Relaxed structures from a DFT study of CH2N(CH2)CH2CH2N adsorbed on Co/Si-terminated CoSi2(110)

They can include metastable forms and reference structures, such as a clean host or a free molecule. Learned potentials proposed many of the starting structures, and made any amorphous part.

A slab (C4Co30H8N2Si60), relaxed in rev-vdW-DF2 with the first 54 atoms held:
104
Lattice="11.3475 0 0 -3.7825 10.6985 0 0 0 25" pbc="T T F"
Co 0 0 6
Si 6.935 0.446 6
Si 9.456 1.337 6
Co 5.043 1.783 6
Si 0.63 2.229 6
Si 3.152 3.12 6
Co -1.261 3.566 6
Si 5.674 4.012 6
Si 8.195 4.904 6
Co 3.783 5.349 6
Si -0.63 5.795 6
Si 1.891 6.687 6
Co -2.522 7.132 6
Si 4.413 7.578 6
Si 6.935 8.47 6
Co 2.522 8.915 6
Si -1.891 9.361 6
Si 0.63 10.253 6
Si 1.261 0.446 7.891
Co 8.195 0.892 7.891
Si 3.783 1.337 7.891
Si 6.304 2.229 7.891
Co 1.891 2.675 7.891
Si 8.826 3.12 7.891
Si 0 4.012 7.891
Co 6.935 4.458 7.891
Si 2.522 4.904 7.891
Si 5.043 5.795 7.891
Co 0.63 6.241 7.891
Si 7.565 6.687 7.891
Si -1.261 7.578 7.891
Co 5.674 8.024 7.891
Si 1.261 8.47 7.891
Si 3.782 9.361 7.891
Co -0.63 9.807 7.891
Si 6.304 10.253 7.891
Co 0 0 9.783
Si 6.935 0.446 9.783
Si 9.456 1.337 9.783
Co 5.043 1.783 9.783
Si 0.63 2.229 9.783
Si 3.152 3.12 9.783
Co -1.261 3.566 9.783
Si 5.674 4.012 9.783
Si 8.195 4.904 9.783
Co 3.783 5.349 9.783
Si -0.63 5.795 9.783
Si 1.891 6.687 9.783
Co -2.522 7.132 9.783
Si 4.413 7.578 9.783
Si 6.935 8.47 9.783
Co 2.522 8.915 9.783
Si -1.891 9.361 9.783
Si 0.63 10.253 9.783
Co 8.209 0.884 11.607
Co 6.957 4.449 11.608
Si 5.066 5.788 11.64
Co 5.634 8.031 11.603
Co -0.615 9.807 11.636
Si 1.262 0.424 11.714
Si 3.792 1.346 11.697
Si 6.326 2.224 11.659
Co 1.882 2.661 11.665
Si 8.84 3.106 11.686
Si 0.002 4.011 11.684
Si 2.526 4.877 11.677
Si 7.526 6.701 11.66
Si -1.282 7.597 11.696
Si 6.304 10.235 11.688
Co 0.659 6.27 11.768
Si 1.307 8.488 11.787
Si 3.749 9.381 11.75
Si -0.818 5.756 13.414
Co 5.133 1.799 13.529
Si 0.573 2.174 13.501
Si 3.24 3.141 13.507
Si 5.713 4.02 13.53
Co 3.841 5.358 13.482
Co 8.71 7.133 13.52
Si 4.447 7.59 13.524
Si -1.866 9.343 13.547
Si 0.644 10.293 13.479
Co 7.517 10.63 13.545
Si 7.058 0.584 13.58
Si 9.425 1.302 13.576
Co 10.068 3.542 13.551
Si 8.131 4.879 13.565
Si 1.991 6.674 13.607
Si 6.791 8.423 13.637
Co 2.627 9.073 13.804
N -0.554 9.754 14.647
H 0.287 7.222 15.427
C 1.384 7.199 15.404
N 1.882 8.582 15.605
C 3.29 8.726 15.657
H 3.833 7.824 15.962
C -0.397 9.559 16.074
H 1.742 6.531 16.208
H 3.635 9.632 16.163
H -0.934 8.645 16.387
H 1.545 10.475 16.396
C 1.077 9.479 16.468
H -0.84 10.394 16.65
H 1.159 9.128 17.512

A slab (C4Co30H8N2Si60), relaxed in rev-vdW-DF2 with the first 54 atoms held:
104
Lattice="11.3475 0 0 -3.7825 10.6985 0 0 0 25" pbc="T T F"
Co 0 0 6
Si 6.935 0.446 6
Si 9.456 1.337 6
Co 5.043 1.783 6
Si 0.63 2.229 6
Si 3.152 3.12 6
Co -1.261 3.566 6
Si 5.674 4.012 6
Si 8.195 4.904 6
Co 3.783 5.349 6
Si -0.63 5.795 6
Si 1.891 6.687 6
Co -2.522 7.132 6
Si 4.413 7.578 6
Si 6.935 8.47 6
Co 2.522 8.915 6
Si -1.891 9.361 6
Si 0.63 10.253 6
Si 1.261 0.446 7.891
Co 8.195 0.892 7.891
Si 3.783 1.337 7.891
Si 6.304 2.229 7.891
Co 1.891 2.675 7.891
Si 8.826 3.12 7.891
Si 0 4.012 7.891
Co 6.935 4.458 7.891
Si 2.522 4.904 7.891
Si 5.043 5.795 7.891
Co 0.63 6.241 7.891
Si 7.565 6.687 7.891
Si -1.261 7.578 7.891
Co 5.674 8.024 7.891
Si 1.261 8.47 7.891
Si 3.782 9.361 7.891
Co -0.63 9.807 7.891
Si 6.304 10.253 7.891
Co 0 0 9.783
Si 6.935 0.446 9.783
Si 9.456 1.337 9.783
Co 5.043 1.783 9.783
Si 0.63 2.229 9.783
Si 3.152 3.12 9.783
Co -1.261 3.566 9.783
Si 5.674 4.012 9.783
Si 8.195 4.904 9.783
Co 3.783 5.349 9.783
Si -0.63 5.795 9.783
Si 1.891 6.687 9.783
Co -2.522 7.132 9.783
Si 4.413 7.578 9.783
Si 6.935 8.47 9.783
Co 2.522 8.915 9.783
Si -1.891 9.361 9.783
Si 0.63 10.253 9.783
Co 8.198 0.874 11.633
Co 1.92 2.697 11.635
Co 0.609 6.239 11.645
Co 5.674 8.032 11.631
Co -0.639 9.799 11.629
Si 1.274 0.461 11.66
Si 3.777 1.327 11.663
Si 6.315 2.2 11.672
Si 8.833 3.089 11.671
Si 0.013 4.013 11.665
Si 2.53 4.935 11.706
Si 5.028 5.807 11.722
Si 7.574 6.692 11.719
Si -1.285 7.582 11.71
Si 1.252 8.461 11.676
Si 3.77 9.358 11.705
Si 6.318 10.265 11.7
Co 6.931 4.457 11.76
Co 0.072 0.057 13.529
Si 6.917 0.434 13.521
Si 9.474 1.34 13.516
Co 5.015 1.739 13.505
Si 0.676 2.255 13.53
Si 3.157 3.119 13.546
Co -1.216 3.549 13.505
Si 5.597 3.952 13.513
Si 8.284 4.901 13.528
Si 4.415 7.642 13.527
Si 6.932 8.528 13.492
Co 2.455 8.899 13.543
Si 0.599 10.23 13.533
Co 3.714 5.408 13.611
Si -0.63 5.78 13.55
Si 1.831 6.692 13.563
Co -2.496 7.204 13.604
Si -1.863 9.397 13.57
N 5.69 8.091 14.656
C 5.45 4.835 15.231
C 7.821 5.684 15.247
H 4.434 5.42 15.26
H 8.232 6.78 15.265
N 6.468 5.718 15.692
H 5.21 4.02 15.949
H 8.515 5.21 15.976
C 5.761 8.106 16.107
H 6.528 8.838 16.413
H 4.804 8.461 16.524
C 6.103 6.692 16.704
H 5.235 6.302 17.257
H 6.926 6.788 17.432

A slab (C4Co30H8N2Si60), relaxed in rev-vdW-DF2 with the first 54 atoms held:
104
Lattice="11.3475 0 0 -3.7825 10.6985 0 0 0 25" pbc="T T F"
Co 0 0 6
Si 6.935 0.446 6
Si 9.456 1.337 6
Co 5.043 1.783 6
Si 0.63 2.229 6
Si 3.152 3.12 6
Co -1.261 3.566 6
Si 5.674 4.012 6
Si 8.195 4.904 6
Co 3.783 5.349 6
Si -0.63 5.795 6
Si 1.891 6.687 6
Co -2.522 7.132 6
Si 4.413 7.578 6
Si 6.935 8.47 6
Co 2.522 8.915 6
Si -1.891 9.361 6
Si 0.63 10.253 6
Si 1.261 0.446 7.891
Co 8.195 0.892 7.891
Si 3.783 1.337 7.891
Si 6.304 2.229 7.891
Co 1.891 2.675 7.891
Si 8.826 3.12 7.891
Si 0 4.012 7.891
Co 6.935 4.458 7.891
Si 2.522 4.904 7.891
Si 5.043 5.795 7.891
Co 0.63 6.241 7.891
Si 7.565 6.687 7.891
Si -1.261 7.578 7.891
Co 5.674 8.024 7.891
Si 1.261 8.47 7.891
Si 3.782 9.361 7.891
Co -0.63 9.807 7.891
Si 6.304 10.253 7.891
Co 0 0 9.783
Si 6.935 0.446 9.783
Si 9.456 1.337 9.783
Co 5.043 1.783 9.783
Si 0.63 2.229 9.783
Si 3.152 3.12 9.783
Co -1.261 3.566 9.783
Si 5.674 4.012 9.783
Si 8.195 4.904 9.783
Co 3.783 5.349 9.783
Si -0.63 5.795 9.783
Si 1.891 6.687 9.783
Co -2.522 7.132 9.783
Si 4.413 7.578 9.783
Si 6.935 8.47 9.783
Co 2.522 8.915 9.783
Si -1.891 9.361 9.783
Si 0.63 10.253 9.783
Si 1.304 0.45 11.601
Co 8.231 0.942 11.632
Co 6.911 4.429 11.593
Co 0.68 6.274 11.61
Co -0.642 9.786 11.63
Si 3.777 1.322 11.684
Si 6.283 2.219 11.707
Co 1.869 2.665 11.662
Si 8.83 3.17 11.712
Si 0.018 4.058 11.664
Si 2.523 4.894 11.673
Si 5.059 5.779 11.671
Si 7.569 6.647 11.708
Si -1.22 7.559 11.652
Si 1.297 8.516 11.727
Si 3.796 9.403 11.711
Si 6.317 10.266 11.741
Co 5.689 8.035 11.785
Co 0.18 0.09 13.452
Si 7.023 0.56 13.515
Si 9.562 1.457 13.5
Si 3.143 3.093 13.542
Co -1.264 3.866 13.536
Co 3.783 5.321 13.492
Co -2.322 6.87 13.499
Si 4.293 7.559 13.513
Co 4.987 1.712 13.566
Si 0.551 2.397 13.643
Si 5.656 3.974 13.551
Si 7.98 4.821 13.597
Si 1.931 6.727 13.563
Si 7.159 8.416 13.558
Co 2.475 9.063 13.621
Si -1.839 9.199 13.584
Si 0.503 10.219 13.583
Si -0.281 5.912 13.72
N 8.302 0.994 14.646
C 4.183 8.465 15.27
C 6.574 8.317 15.408
H 3.298 9.179 15.356
N 5.4 9.156 15.54
H 6.395 7.272 15.733
H 3.936 7.659 15.998
H 7.401 8.713 16.016
C 8.305 0.731 16.075
H 7.271 0.5 16.386
H 6.504 10.655 16.413
C 5.468 10.279 16.457
H 8.609 1.628 16.644
H 5.267 9.985 17.513

A slab (C4Co30H8N2Si60), relaxed in rev-vdW-DF2 with the first 54 atoms held:
104
Lattice="11.3475 0 0 -3.7825 10.6985 0 0 0 25" pbc="T T F"
Co 0 0 6
Si 6.935 0.446 6
Si 9.456 1.337 6
Co 5.043 1.783 6
Si 0.63 2.229 6
Si 3.152 3.12 6
Co -1.261 3.566 6
Si 5.674 4.012 6
Si 8.195 4.904 6
Co 3.783 5.349 6
Si -0.63 5.795 6
Si 1.891 6.687 6
Co -2.522 7.132 6
Si 4.413 7.578 6
Si 6.935 8.47 6
Co 2.522 8.915 6
Si -1.891 9.361 6
Si 0.63 10.253 6
Si 1.261 0.446 7.891
Co 8.195 0.892 7.891
Si 3.783 1.337 7.891
Si 6.304 2.229 7.891
Co 1.891 2.675 7.891
Si 8.826 3.12 7.891
Si 0 4.012 7.891
Co 6.935 4.458 7.891
Si 2.522 4.904 7.891
Si 5.043 5.795 7.891
Co 0.63 6.241 7.891
Si 7.565 6.687 7.891
Si -1.261 7.578 7.891
Co 5.674 8.024 7.891
Si 1.261 8.47 7.891
Si 3.782 9.361 7.891
Co -0.63 9.807 7.891
Si 6.304 10.253 7.891
Co 0 0 9.783
Si 6.935 0.446 9.783
Si 9.456 1.337 9.783
Co 5.043 1.783 9.783
Si 0.63 2.229 9.783
Si 3.152 3.12 9.783
Co -1.261 3.566 9.783
Si 5.674 4.012 9.783
Si 8.195 4.904 9.783
Co 3.783 5.349 9.783
Si -0.63 5.795 9.783
Si 1.891 6.687 9.783
Co -2.522 7.132 9.783
Si 4.413 7.578 9.783
Si 6.935 8.47 9.783
Co 2.522 8.915 9.783
Si -1.891 9.361 9.783
Si 0.63 10.253 9.783
Si 1.321 0.409 11.631
Co 6.95 4.466 11.62
Si -1.282 7.636 11.645
Co 5.634 7.996 11.589
Co -0.585 9.81 11.605
Si 6.283 10.183 11.642
Co 8.222 0.904 11.654
Si 3.821 1.336 11.701
Si 6.332 2.242 11.704
Si 8.852 3.161 11.735
Si -0.008 4.019 11.698
Si 2.52 4.91 11.694
Si 5.037 5.77 11.699
Co 0.611 6.248 11.707
Si 7.54 6.702 11.674
Si 1.294 8.492 11.701
Si 3.781 9.384 11.702
Co 1.859 2.662 11.78
Si 9.618 1.301 13.38
Si -0.803 5.894 13.439
Co -3.658 10.417 13.429
Si 3.296 3.153 13.467
Si 1.96 6.751 13.507
Co 8.753 7.318 13.534
Co 5.097 1.765 13.57
Si 0.658 1.969 13.627
Si 5.748 4.03 13.584
Si 8.104 5.003 13.566
Co 3.792 5.361 13.566
Si 4.407 7.624 13.575
Si 6.688 8.349 13.622
Co 2.52 8.991 13.56
Si 0.612 10.266 13.581
Si 7.113 0.559 13.673
Co -1.204 3.635 13.666
Si -1.626 9.407 13.655
N 8.482 1.053 14.687
C -0.586 4.486 15.415
C 0.409 2.262 15.556
N -0.837 3.086 15.563
H 0.461 4.758 15.595
H 0.217 1.295 16.038
H -1.305 5.112 15.953
C 8.794 1.255 16.086
H 1.21 2.779 16.106
H 8.572 3.409 16.24
H 9.504 0.479 16.433
C 9.358 2.657 16.402
H 7.884 1.144 16.701
H 9.671 2.677 17.462
